| Formula | Case | Theory | Remark | Thermodynamically stable charge state over the entire 4H-SiC band gap [e] |
|---|---|---|---|---|
| B≡O3 in place of •Si≡O3 near the {0001} 4H-SiC–SiO₂ interface | d = 4.6 Å into a-SiO₂ from interface 1, 4H-SiC(0001) Si face / a-SiO₂ | r2SCAN | one site in one model; shallow levels aren't counted | 0.00 |